monoclinic MoTi3Sr4O12 (C2/m); HSE06; theoretical E_gap: 0.9 eV
Rb4Au2BiSb (Amm2); HSE06; theoretical E_gap: 1.7 eV
monoclinic C7H5Cl2NO (Cc); HSE06; theoretical E_gap: 4.6 eV
tetragonal Au5MgSb (P4/mmm); HSE06; theoretical E_gap: 0.0 eV